DFT results

gaseous Se(NH2) (name: amidoselenium) was studied in ωB97X-D3(BJ), where its harmonic frequency 1 of 6 (lowest to highest) equals 144 1/cm, its harmonic frequency 2 of 6 (lowest to highest) equals 806 1/cm, its harmonic frequency 3 of 6 (lowest to highest) equals 950 1/cm, its harmonic frequency 4 of 6 (lowest to highest) equals 1590 1/cm, its harmonic frequency 5 of 6 (lowest to highest) equals 3610 1/cm and its harmonic frequency 6 of 6 (lowest to highest) equals 3735 1/cm.
Within RPBE, Re at the Σ11 (332)[1-10] STGB in bcc Mo (area per solute atom of 0.93 nm²) (remark: only its sign in r2SCAN was checked against measurements) is found to have a change in ideal work of separation per segregant atom, Rice-Wang thermodynamic model, segregant remaining at its as-fractured site (negative if embrittling) of 0.65 eV.
Within transition-state theory on optB88-vdW//r2SCAN+rVV10, the reaction C4H12NSi* + H2 → C4H13NSi + H* at a full inhibitor layer of bis(dimethylamino)dimethylsilane (bound by SiMe2(NMe2)2 + H* → SiC4H12N* + C2H7N; 2.1 per nm²) on amorphous SiO2 surface bearing 4.1 OH groups per nm² (in-plane cell area 1.45 nm², pressure of the gas 10 Pa) (remark: r2SCAN+rVV10 missed its lab check on layers' densities and losses; one patch of a glass that a learned potential made; the slab has a lower form) is found to have an Arrhenius activation energy of the surface reaction starting from the adsorbed state at 250 °C of 2.55 eV, a log10(k/s⁻¹) from the adsorbed state at 250 °C of -13.3, a log10 of the reverse rate constant in s⁻¹ at 250 °C of -1.5, an E_a,des of the gaseous product at 250 °C (Arrhenius) of 0.76 eV, a log10 of the desorption rate constant of the gaseous product in s⁻¹ at 250 °C of 9.8 and a log10 of the reaction probability at 250 °C of -26.6.
yttrium atom replacing hafnium in a free-standing 1T-HfS2 monolayer was studied in r2SCAN+rVV10 (remark: depends on the cell's size; such values missed their lab check), where its (+1/0) thermodynamic transition level above the valence band edge equals -0.64 eV, its (+1/0) thermodynamic transition level below the conduction band edge equals 2.27 eV and its defect level ε(+1/0) with respect to the vacuum level equals -7.35 eV.
Pentakis(dimethylamido)tantalum adsorbed on a full inhibitor layer of butanethiol (bound by BuSH → C4H9S* + ½ H2; 5.7 per nm²) on Ru(0001) (clean surface) (cell footprint 1.57 nm²) was studied in r2SCAN+rVV10 (remark: not checked against measurements), where its energy change on adsorption of the intact molecule (negative if bound) equals -0.69 eV.
Within r2SCAN+rVV10, wurtzite GaN with Sr on 12.5% of the cation sites and Zr on 12.5% of the cation sites (stress-free, one quasi-random Ga36Sr6Zr6N48 cell) is found to have a volume/cation of 25.60 Å³, a c/a axial ratio of 1.594 and a ū (cell-averaged internal parameter) of 0.3825.
The reaction N-H* + SiHCl3 → N-SiHCl2* + HCl on amorphous Si3N4 with 4.3 NH2 and 4.3 NH per nm² (1.16 nm² cell, gas at 10 Pa) was studied in transition-state theory on HSE06-D3(BJ)//r2SCAN+rVV10 (remark: r2SCAN+rVV10 missed its lab check on sticking probabilities; its edge-sharing tetrahedra may be unusually reactive; one patch of a glass that a learned potential made; the slab has a lower form), where its log10 of the reaction probability at 250 °C equals -0.3.
Within HSE06 hybrid DFT, interstitial O next to interstitial O in cubic Y2O3 (Ia-3) (in its lowest form at each charge) (remark: not checked against measurements) is found to have a (+1/0) thermodynamic transition level above the valence band edge of 0.88 eV, a dε(+1/0)/dP, referenced to the VBM of -17 meV/GPa and a d(E_C − E_T)/dp, +1/0 level of 46 meV/GPa.
An O atom (neighbours Zn at 1.85 Å (which has 4 O), In at 2.01 Å (5 O), In at 2.08 Å (5 O)) in amorphous InGaZnO4 (defect-free, quenched sample 4, 1 eV broadening, energy scale calibrated to ZnO's measured peak) was studied in LAK with a full core hole on r2SCAN geometries (remark: not checked against measurements; a learned potential made the glass), where its peak absorption cross section at the oxygen K edge (1st peak out of 3) equals 0.96 Mb, its O K-edge XAS intensity at the top of peak 2 of 3 (as a cross section) equals 0.63 Mb and its oxygen K-edge X-ray absorption cross section at peak 3 of 3 equals 0.50 Mb.
gas-phase negative ion formation via e⁻ + Te(SiH3)Cl → Te(SiH3)⁻ + Cl was studied in ωB97M-V//ωB97X-D3(BJ) (remark: not checked against measurements), where its thermochemical onset at 0 K equals 0.17 eV.
Ru at the Σ5 (210)[001] symmetric tilt grain boundary in fcc Rh (1.24 solute atoms per nm²) was studied in r2SCAN meta-GGA (remark: this method missed its lab check), where its E_seg at the most stable site (reference: most stable site in bulk Rh, negative = bound) equals -0.07 eV.
Within r2SCAN meta-GGA, one B atom captured by the Al monovacancy in CuAl2 (I4/mcm, No. 140) (4 Al and 4 Cu around B, counting Al vacancy formation relative to pure Al, B chemical potential set by its α-rhombohedral phase) (remark: not checked against measurements) is found to have a solution energy without ZPE correction of 1.91 eV.
Within r2SCAN+rVV10//rev-vdW-DF2, the reaction Sc(C2H5)Cp2* → Sc(C2H4)Cp2* + H* on Al/Sc-terminated Al3Sc(111) (remark: the same calculation in rev-vdW-DF2 missed its lab check) is found to have an intrinsic activation energy of the surface step, from the adsorbed reactant of 0.94 eV.
Within PBE0-D3(BJ)//ωB97X-D3(BJ), gaseous MoBr⁻ (septet, anion of: molybdenum monobromide) (remark: the quintet is spin-contaminated, so the true gap may differ much) is found to have a quintet electronic energy relative to the septet of 0.46 eV.
Hf0.5Zr0.5O2 (polar orthorhombic Pca2₁) doped with Dy on 6.25% of the cation sublattice and charge-balanced by vacancies on 1.56% of O sites (no applied stress, random alloy modelled by one Hf15Zr15Dy2O63 SQS, single-domain, axis convention: 1 the longest axis, 3 parallel to P on the fluorite-referenced branch) was studied in HSE06 hybrid DFT (remark: not checked against measurements), where its second-order elastic constant C44 equals 88 GPa, its second-order elastic constant C55 equals 75 GPa and its second-order elastic constant C66 equals 113 GPa.
Within DFT-LDA, ZrO2:Ti (Pca2₁, Ti on 6.25% of cation sites) (single-domain (111) epitaxial film at -3% in-plane biaxial strain, single Zr30Ti2O64 SQS, 1 ∥ long axis, 3 ∥ polarization defined relative to the fluorite phase) (remark: not checked against measurements) is found to have a second-order elastic constant C11 of 457 GPa, a second-order elastic constant C22 of 402 GPa, a second-order elastic constant C33 of 340 GPa, a second-order elastic constant C23 of 132 GPa, a second-order elastic constant C13 of 150 GPa and a second-order elastic constant C12 of 207 GPa.
A Zn atom (neighbours O at 1.87, 1.93, 2.04 and 2.14 Å; nearest metal Ga at 2.83 Å; 2.54 Å from the defect) at an O vacancy (charge +2; the missing O was bonded to 1 Ga and 2 Zn; nearest metals Zn at 2.1 Å, Ga at 2.5 Å, Zn at 2.5 Å, Ga at 2.6 Å and Ga at 3.7 Å) in amorphous gallium zinc oxide with an atomic Ga:Zn ratio of 1:2 was studied in HSE06 on r2SCAN geometries (remark: such values missed their lab check; a learned potential made the glass), where its C_Q(⁶⁷Zn) equals 28.6 MHz and its quadrupole asymmetry parameter η equals 0.86.
CO2* → CO* + O* on the Si-terminated CoSi2(111) surface was studied in r2SCAN+rVV10//rev-vdW-DF2 (remark: the same calculation in rev-vdW-DF2 missed its lab check; the barrier may be too low, as DFT didn't follow the whole path), where its intrinsic activation energy of the surface step, from the adsorbed reactant equals 0.94 eV and its apparent activation energy relative to the gas-phase reactant equals 0.03 eV.
The reaction Hf* + SiBr4(g) → [1 Si in Hf's place]* + HfBr4(g) at a top Hf atom (originally bonded to 6 O) on clean m-HfO2(-111) (simulation cell with a 1.31 nm² cross-section parallel to the surface) was studied in HSE06-D3(BJ)//r2SCAN+rVV10 (remark: not checked against measurements), where its reaction energy for the conversion step equals 1.06 eV.
Within ωB97M-V//ωB97X-D3(BJ), the protonolysis reaction TiCl4(g) + CH3OH(g) → Ti(CH3O)Cl3(g) + HCl(g) (remark: this method missed its lab check on transition metals' reaction enthalpies) is found to have an enthalpy of reaction at 298 K of -22.2 kJ/mol, a Gibbs free energy of the products relative to the reactants at 100 °C and 1 bar of -23.2 kJ/mol, a Gibbs free energy of the products relative to the reactants at 200 °C and 1 bar of -22.6 kJ/mol, a Gibbs free energy of the products relative to the reactants at 300 °C and 1 bar of -21.9 kJ/mol and a Gibbs free energy of the products relative to the reactants at 400 °C and 1 bar of -21.3 kJ/mol.
Within HSE06 hybrid DFT, interstitial O in a stack of orthorhombic Hf0.5Zr0.5O2 between W(001) electrodes with 6.0 more O per nm² (depth in electrode 3.0 Å (from interface 1), sheet density 7.5×10¹³ cm⁻²) (remark: one site in one model) is found to have a QTAIM atomic charge of O of -1.35 e.
Within r2SCAN + Landauer transport, Cl at the Σ3(111)[1-10] coherent twin boundary in fcc Ir (substitutional at Ir site, 5.21 solute atoms/nm²) (remark: this method missed its lab check on pure metals' clean boundaries; the solute changed the boundary's structure; may not be converged) is found to have an increase in resistance-area product over the clean boundary of 0.753 fΩ m², a specific resistance of 0.851 fΩ m², an average probability of electron reflection of 61.7 % and a Landauer conductance per unit area of 0.7249 ×10¹⁵ S/m².
Within r2SCAN meta-GGA, a Zn atom (neighbours O at 1.93, 1.98 and 2.02 Å; nearest metal Zn at 2.93 Å; 1.89 Å from the defect) with the most spin in its sphere at an O vacancy (charge +1; the missing O was bonded to 4 Zn; nearest metals Zn at 1.9 Å, Zn at 1.9 Å, Zn at 2.7 Å, Zn at 2.7 Å and Zn at 3.4 Å) in amorphous indium gallium zinc oxide with an atomic ratio of In:Ga:Zn = 1:1:4 (remark: a learned potential made the glass; it may ionize in a larger cell; this form is never the stable one in HSE06) is found to have a s-orbital spin population in the atom's PAW sphere of 0.084 electrons, an on-site p spin magnetisation within the PAW radius of 0.065 electrons and an on-site d spin population (PAW sphere) of -0.006 electrons.
Within rev-vdW-DF2, Ni(dmap)2 adsorbed on Ni(111) (dmap: 1-dimethylamino-2-propoxide) (remark: this method missed its lab check on binding energies) is found to have a ΔG of adsorption at 200 °C and a pressure of 10 Pa, harmonic adsorbate model of -0.91 eV, a ΔG of adsorption at 300 °C and a pressure of 10 Pa, harmonic adsorbate model of -0.63 eV and a ΔG of adsorption at 400 °C and a pressure of 10 Pa, harmonic adsorbate model of -0.34 eV.
Within r2SCAN on r2SCAN+rVV10 geometries, a free-standing (111) slab of polar orthorhombic (Pca21) Hf0.5Zr0.5O2 with 2 cation layers ((1×2) slab polarized along c, alternating planes of hafnium and zirconium, 1 O²⁻ per 91 Å² cell taken from the negative face and placed on the positive face) (remark: not checked against measurements) is found to have an E(parent bulk) − E(monoclinic P21/c bulk) of 54.6 meV per cation.
the reaction Zr(CH3NCH2)(N(CH3)2)3* → Zr(N(CH3)2)3* + CH3NCH2* on Si-terminated ZrSi2(021) (axes c < a < b) was studied in optB88-vdW//rev-vdW-DF2 (remark: the same calculation in rev-vdW-DF2 missed its lab check), where its intrinsic activation energy of the surface step, from the adsorbed reactant equals 1.23 eV.
The reaction PH3(g) → PH2* + H* (dissociative adsorption) at the two atoms of one dimer (bare Si and bare Si) on clean Si(001)-2×1 with one P atom at the nearest top-layer site of the same type, not bonded to the site (cell cross-section 2.36 nm² parallel to the surface) was studied in transition-state theory on HSE06-D3(BJ)//r2SCAN+rVV10 (remark: r2SCAN+rVV10 missed its lab check on barriers), where its log10 r (r in s⁻¹ per free site), from the gas phase at 1 Torr and 1000 °C equals 4.7.
Within TASK on r2SCAN+rVV10 geometries, a shorted metal-ferroelectric-metal structure of Pca2_1 Hf0.5Zr0.5O2(001) with W(110) as top and bottom electrodes (8 cation planes thick, ordered alloy, bcc W strained to fit the film, abrupt single-domain model, polarization counted from cubic fluorite, with 1/2 H added for each outermost cation at its top interface, at the top electrode) (remark: the same calculation in r2SCAN+rVV10 missed its lab check; includes any change in the interface's bonding) is found to have a ΔΦ_B for electrons (P away from electrode − P toward electrode) of 0.07 eV.
Within RPBE//rev-vdW-DF2, SiH3Cl* → SiH2Cl* + H* on the Si/Ti-terminated C54-TiSi2(131) surface (lattice parameters a < b < c) (remark: not checked against measurements) is found to have a ΔE of reaction with adsorbates at infinite separation of -0.37 eV.
Within RPBE//rev-vdW-DF2, the reaction MoO2Br2(g) + 5 SiH3CH3(g) → MoSi2(s) + SiBr2(g) + 2 SiO(g) + 15/2 H2(g) + 5 CH3(g) (remark: this method missed its lab check, putting depositions too far uphill) is found to have a ΔE_el for the reaction of 12.30 eV, a reaction free energy at 200 °C with each gas at 1 bar of 5.62 eV, a reaction free energy at 300 °C with each gas at 1 bar of 4.42 eV and a reaction free energy at 400 °C with each gas at 1 bar of 3.21 eV.
perovskite-type SrTiO3 (film orientation: (111), biaxial strain: -1%, SG: C2/c, axes: pseudocubic a ≤ b ≤ c, T: 0 K, single domain, constant strain) was studied in r2SCAN+rVV10 with PBEsol's Born charges and ε∞ (remark: this method missed its lab check; a very soft mode makes the permittivity uncertain normal to the film; functionals disagree over twofold along one direction; functionals disagree on whether it's polar; the soft mode is very sensitive to the pseudopotentials; its symmetry isn't settled; omits the quantum motion that keeps real SrTiO3 non-polar), where its lowest eigenvalue of ε(0) equals 447, its intermediate principal static dielectric constant equals 560 and its largest eigenvalue of the static dielectric tensor equals 1330.
Within PBEsol on r2SCAN+rVV10 geometries, a free-standing (011) slab of polar orthorhombic (Pca21) ZrO2 with 6 cation layers (polar axis [001], adsorbed species: OH⁻ (positive face) and H⁺ (negative face), 1 each per 38 Å²) (remark: not checked against measurements) is found to have a surface energy (mean of both faces, relative to the crystal and free H2O at 0 K) of 1.05 J m-2, a total energy referenced to the bulk monoclinic (P21/c) crystal and isolated H2O molecules at T = 0 K of 466.6 meV per cation and an E(parent bulk) − E(monoclinic P21/c bulk) of 52.3 meV per cation.